First-principles data

compound, case, functional, theoretical band gap [eV], measured
6H-zinc monosulfide, -1.5% axial strain in the [112̄0] direction, DFT-PBEsol, 2.07, "unstrained ZnS (6H, P63mc): band gap = 3.84 eV"